Compound	System	Theory	Remark	Result
α-cristobalite SiO2(101) with 4.9 single silanols per nm²	band of the Si-O stretch of OH bonded to Si (mixed with the motion of the slab's own bonds; 4 modes per cell) at the reacting site after the step B-O-H* + HfCl4 → B-O-HfCl3* + HCl (earlier: BCl3 binds at O-H and loses Cl as HCl, then H2O replaces the grafted group's Cl with OH, releasing HCl (twice)), 1.6 nm² cell	r2SCAN+rVV10	the product may have lower forms	average length of the stretching bonds 1.621 Å; bond-projected interatomic force constant in Cartesian coordinates 27.6 eV/Å²; participation of the named motion in the band 69 %
bare amorphous InGaZnO4	band of the Al-O stretch of O bonded to Al and two Zn (one mode per cell) at the reacting site after the step AlMe2* → AlMe* + Me* (earlier: AlMe3 monomer dissociates at its bond to Me), 1.2 nm² cell	DFT-PBEsol	one small patch, and a learned potential made the glass; the product may have lower forms	average length of the stretching bonds 1.732 Å
otherwise H-passivated Si(001)-(2×1) surface	band of the Si-Ge stretch of GeH3 bonded to Si (mixed with the motion of the slab's own bonds; one mode per cell) at the reacting site after the step Ge2H6(g) → GeH3* + GeH3* (at the two atoms of one dimer (bare Si and bare Ge)), simulation cell of 2.4 nm²	r2SCAN+rVV10	the product may have lower forms	average length of the stretching bonds 2.371 Å; bond-projected interatomic force constant in Cartesian coordinates 8.7 eV/Å²
hydroxylated α-Al2O3(0001), with 15.3 bridging OH per nm²	band of the O-H stretch of hydrogen-bonded OH bonded to two Al (one mode per cell) at the reacting site before the step Ru(dmbd)(CO)3 → Ru(dmbd)(CO)2* + CO (dmbd = 2,3-dimethylbutadiene), 1.4 nm² cell	rev-vdW-DF2	-	average length of the stretching bonds 0.986 Å
bare W(110) surface	band of the C-C stretch of CH bonded to two C and Ru (mixed with the bend of CH bonded to two C and Ru; the higher in wavenumber of 2 such; 2 modes per cell) at the reacting site after the step RuCp2 → Ru(C5H5)* + C5H5*, simulation cell of 1.1 nm²	rev-vdW-DF2	the product may have lower forms	average length of the stretching bonds 1.429 Å
hydroxylated (-111) surface of monoclinic HfO₂ with 2.3 terminal OH/nm² and 2.3 bridging OH/nm²	band of the antisymmetric Hf-O stretch of O bonded to four Hf (one mode per cell) at the reacting site before the step (O)2HfCl2* + H2O → (O)2HfCl(OH)* + HCl (earlier: HfCl4 binds at O-H and loses Cl as HCl, then the grafted group loses Cl as HCl to another O-H), simulation cell of 1.3 nm²	rev-vdW-DF2	-	average length of the stretching bonds 2.120 Å
bare Mo(110) surface	band of the symmetric Mo-N stretch of NH bonded to three Mo (one mode per cell) at the reacting site after the step NH2* → NH* + H* (earlier: NH2 is adsorbed alone), simulation cell of 1.1 nm²	r2SCAN+rVV10	the product may have lower forms	average length of the stretching bonds 2.103 Å; bond-projected interatomic force constant in Cartesian coordinates 7.3 eV/Å²
β-Si₃N₄(0001) (NH₂: 6.0 nm⁻², NH: 6.0 nm⁻²)	band of the symmetric N-H stretch of weakly hydrogen-bonded NH2 bonded to Si (3 modes per cell) at the reacting site before the step N-H* + SiPh(OMe)3 → N-SiPh(OMe)2* + MeOH, simulation cell of 1.5 nm²	r2SCAN+rVV10	-	average length of the stretching bonds 1.011 Å; bond-projected interatomic force constant in Cartesian coordinates 41.8 eV/Å²; H-bond length d(H···N) 2.24 Å
Si₀.₅Ge₀.₅(100) decorated with OH on each dimer's Si atom and H on its Ge atom, zigzag along the row	band of the Si-O stretch of OH bonded to Si (mixed with the bend of OH bonded to Si; motion of the slab's own bonds; the higher in wavenumber of 2 such; 2 modes per cell) at the reacting site before the step O-H* + SiMe3(NMe2) → O-SiMe3* + HNMe2, simulation cell of 1.2 nm²	rev-vdW-DF2	one random arrangement of the alloy	average length of the stretching bonds 1.677 Å
bare Rh(111) surface	band of the Ti-Cl stretch of Cl bonded to Ti (one mode per cell) at the reacting site before the step TiCl3* → TiCl2* + Cl* (earlier: TiCl4 dissociates at its bond to Cl), simulation cell of 1.0 nm²	DFT-PBEsol	-	average length of the stretching bonds 2.204 Å
H₂S/zb-ZnS(110) (one molecule per top-layer Zn, 1/3 dissociated into SH and H)	band of the less bonded S-H stretch of hydrogen-bonded SH2 bonded to Zn (the higher in wavenumber of 2 such; one mode per cell) at the reacting site after the step S-H* + SiMe3(NMe2) → S-SiMe3* + HNMe2, simulation cell of 1.2 nm²	DFT-PBEsol	the product may have lower forms	average length of the stretching bonds 1.376 Å
clean (100) face of germanium with p(2×2)-ordered buckled dimers	band of the N-C stretch of CH3 bonded to N (mixed with the N-C stretch of CH2 bonded to C and N; rock of CH3 bonded to C; the highest in wavenumber of 3 such; one mode per cell) at the reacting site after the step Hf(NEtMe)4 → Hf(NEtMe)3* + NEtMe*, simulation cell of 1.3 nm²	r2SCAN+rVV10	the product may have lower forms	average length of the stretching bonds 1.443 Å; bond-projected interatomic force constant in Cartesian coordinates 21.0 eV/Å²; participation of the named motion in the band 40 %